Computed values

Task: estimate the r²SCAN+rVV10 result for the reaction O-H* + GaMe3 → O-GaMe2* + CH4 (first ligand exchange) on hydroxylated m-HfO2(-111) with 2.3 terminal and 2.3 bridging OH per nm² (periodic cell with a 1.31 nm² cross section) (remark: other bonds change too).
Answer: new Ga-O bond length in the product 1.85 Å